Computed values

Within a hydrogen-like model (on r²SCAN's band mass), the point defect Sb_{Cd} in Mg5CdS6 (C2/m) (remark: a hydrogen-like estimate) is found to have a donor ionisation energy EC − ED calculated with HSE06 of 0.02 eV.
Interstitial Zn in wurtzite InSb (P63mc) was studied in the study of a defect in HSE06 (with r²SCAN+rVV10's lattice and size correction), where its donor ionisation energy EC − ED calculated with HSE06 equals 0.20 eV and its depth of the deepest CTL from the closest band edge (HSE06 hybrid functional) equals 0.17 eV.
The point defect S_{P} in BeZnSi2P4 (I-4) was studied in a hydrogen-like model (on r²SCAN's band mass) (remark: a hydrogen-like estimate), where its donor ionisation energy EC − ED calculated with HSE06 equals 0.05 eV and its depth of the deepest CTL from the closest band edge (HSE06 hybrid functional) equals 0.05 eV.
Within the study of a defect in HSE06 (with r²SCAN's lattice and size correction), V on Zr's site in Hf3ZrO8 (P1) is found to have a donor ionisation energy EC − ED calculated with HSE06 of 4.15 eV, an acceptor transition level of the defect above the valence band maximum (HSE06) of 2.37 eV and a depth of the deepest CTL from the closest band edge (HSE06 hybrid functional) of 2.37 eV.
The point defect Tc_{W} in WSe2 (P6_3/mmc) was studied in the study of a defect in HSE06 (with r²SCAN+rVV10's lattice and size correction), where its donor ionisation energy EC − ED calculated with HSE06 equals 0.66 eV, its acceptor transition level of the defect above the valence band maximum (HSE06) equals 1.37 eV and its depth of the deepest CTL from the closest band edge (HSE06 hybrid functional) equals 0.66 eV.
The point defect In_{Zn} in ZnSnSbAs (Cc) was studied in a hydrogen-like model (on r²SCAN+rVV10's band mass) (remark: a hydrogen-like estimate), where its donor ionisation energy EC − ED calculated with HSE06 equals 0.00 eV and its depth of the deepest CTL from the closest band edge (HSE06 hybrid functional) equals 0.00 eV.
Nb on Al's site in Ga7AlP8 (F-43m) was studied in the study of a defect in HSE06 (with r²SCAN's lattice and size correction), where its donor ionisation energy EC − ED calculated with HSE06 equals 1.70 eV, its acceptor transition level of the defect above the valence band maximum (HSE06) equals 2.21 eV and its depth of the deepest CTL from the closest band edge (HSE06 hybrid functional) equals 0.57 eV.
Within the study of a defect in HSE06 (with r²SCAN+rVV10's lattice and size correction), the point defect Na_{Mg} in Mg2CdSeS2 (Cmc2_1) is found to have a donor ionisation energy EC − ED calculated with HSE06 of 2.75 eV, an acceptor transition level of the defect above the valence band maximum (HSE06) of 0.69 eV and a depth of the deepest CTL from the closest band edge (HSE06 hybrid functional) of 0.69 eV.
Within the study of a defect in HSE06 (with r²SCAN's lattice and size correction), the point defect Ge_{Mg} in MgGa2SiN4 (I-42m) is found to have a donor ionisation energy EC − ED calculated with HSE06 of 0.74 eV and a depth of the deepest CTL from the closest band edge (HSE06 hybrid functional) of 0.74 eV.
The point defect Te_{Ge} in GeSeS (P2_1/c) was studied in the study of a defect in HSE06 (with r²SCAN+rVV10's lattice and size correction), where its donor ionisation energy EC − ED calculated with HSE06 equals 2.02 eV and its depth of the deepest CTL from the closest band edge (HSE06 hybrid functional) equals 0.71 eV.
Within a hydrogen-like model (on r²SCAN+rVV10's band mass), the point defect Al_{Sn} in Bi2SnS4 (R-3m) (remark: a hydrogen-like estimate) is found to have a donor ionisation energy EC − ED calculated with HSE06 of 0.00 eV.
The point defect Cl_{Te} in ordered Bi2Te1.5S1.5 (R3m) was studied in a hydrogen-like model (on r²SCAN+rVV10's band mass) (remark: a hydrogen-like estimate), where its donor ionisation energy EC − ED calculated with HSE06 equals 0.00 eV and its depth of the deepest CTL from the closest band edge (HSE06 hybrid functional) equals 0.00 eV.